| formula | space group | case | functional | remark | result |
|---|---|---|---|---|---|
| diamond cubic silicon | Fd3̄m | Zn–Co defect pair (Zn_Si–Coᵢ), overall spin moment 1 μB when the defect charge is 0, 2 μB when it is -1 | HISS | the spin is unsure; such values missed their lab check | emission width at 0 K (electron capture at charge 0) 0.15 eV; emission width at 0 K (hole capture at charge -1) 0.13 eV |
| zinc-blende GaP | F-43m | Cu on Ga's site, net spin 2 μB at charge 0 and 1 μB at charge -1 | DD-r2SCAN | such values missed their lab check | emission width at 0 K (electron capture at charge 0) 0.12 eV; emission width at 0 K (hole capture at charge -1) 0.11 eV |
| C (carbon) | Fd3̄m | vacancy–vacancy defect pair (V_C–V_C), overall spin moment 1 μB when the defect charge is -1, 0 μB when it is -2 | DD-r2SCAN | the spin is unsure; may be a broken-symmetry spin state; such values missed their lab check | emission width at 0 K (electron capture at charge -1) 0.20 eV; emission width at 0 K (hole capture at charge -2) 0.22 eV |
| wurtzite beryllium oxide | - | vacancy on the Be sublattice, overall spin moment 1 μB when the defect charge is -1, 0 μB when it is -2 | HISS | such values missed their lab check | emission width at 0 K (electron capture at charge -1) 0.98 eV; emission width at 0 K (hole capture at charge -2) 0.83 eV |
| beta-silicon carbide | - | Mg substitutional on Si, overall spin moment 3 μB when the defect charge is +1, 2 μB when it is 0 | DD-r2SCAN | such values missed their lab check | emission width at 0 K (electron capture at charge +1) 0.40 eV |
| monoclinic hafnium oxide | - | vacancy–vacancy defect pair (V_O–V_O), at O sites with 4 Hf neighbors (average 2.20 Å) and 3 Hf neighbors (average 2.08 Å), spin moment 1 μB in the +1 charge state and 0 μB in the 0 charge state | HISS | the host also self-traps holes; such values missed their lab check | emission width at 0 K (hole capture at charge 0) 0.45 eV |
| hexagonal lanthanum oxide | P3̄m1 | C substitutional on La, overall spin moment 0 μB when the defect charge is +1, 1 μB when it is 0 | HSE06 | one charge is never the lowest (negative U); the host also self-traps holes; such values missed their lab check | emission width at 0 K (hole capture at charge 0) 0.46 eV |
| tetragonal strontium titanate | - | Pt substitutional on Ti, overall spin moment 1 μB when the defect charge is +1, 0 μB when it is 0 | HISS | depends on the cell's size; may include a distortion of the host itself; such values missed their lab check | emission width at 0 K (electron capture at charge +1) 0.57 eV |
| wurtzite GaN | P63mc | B on Ga's site next to a vacancy of N, net spin 1 μB at charge +2 and 0 μB at charge +1, in a metastable form at charge +1 | HSE06 | one charge is never the lowest (negative U); such values missed their lab check | emission width at 0 K (electron capture at charge +2) 0.42 eV |
| wurtzite zinc oxide | - | Au substitutional on Zn, overall spin moment 1 μB when the defect charge is +2, 0 μB when it is +1 | DD-r2SCAN | such values missed their lab check | emission width at 0 K (electron capture at charge +2) 0.41 eV |
| zinc-blende SiGe | - | Sb–vacancy defect pair (Sb_Si–V_Si), ordered-alloy cell, N↑ − N↓ equivalent to 1 μB with defect charge 0 and 2 μB with defect charge -1 | r2SCAN | the same atoms are lower as another defect; the spin is unsure; such values missed their lab check | emission width at 0 K (electron capture at charge 0) 0.08 eV; emission width at 0 K (hole capture at charge -1) 0.03 eV |
| α-alumina | - | interstitial W atom, spin magnetic moments of 1 and 2 μB in charge states +3 and +2, respectively, metastable in charge state +3 | HSE06 | one charge is never the lowest (negative U); the same atoms are lower as another defect; such values missed their lab check | emission width at 0 K (electron capture at charge +3) 0.76 eV; emission width at 0 K (hole capture at charge +2) 0.74 eV |
| cubic indium phosphide | F4̄3m | Ru substitutional on In, overall spin moment 1 μB when the defect charge is 0, 2 μB when it is -1 | DD-r2SCAN | such values missed their lab check | emission width at 0 K (hole capture at charge -1) 0.14 eV |
| 2H-aluminum nitride | - | As substitutional on Al, overall spin moment 1 μB when the defect charge is -1, 0 μB when it is -2 | DD-r2SCAN | one charge is never the lowest (negative U); such values missed their lab check | emission width at 0 K (hole capture at charge -2) 0.53 eV |
| zinc-blende gallium arsenide | F4̄3m | Fe substitutional on Ga, overall spin moment 5 μB when the defect charge is 0, 4 μB when it is -1 | r2SCAN | such values missed their lab check | emission width at 0 K (electron capture at charge 0) 0.09 eV; emission width at 0 K (hole capture at charge -1) 0.09 eV |
| cubic scandium oxide | Ia3̄ | vacancy on the O sublattice, overall spin moment 0 μB when the defect charge is +2, 1 μB when it is +1 | HSE06 | such values missed their lab check | emission width at 0 K (electron capture at charge +2) 0.57 eV; emission width at 0 K (hole capture at charge +1) 0.57 eV |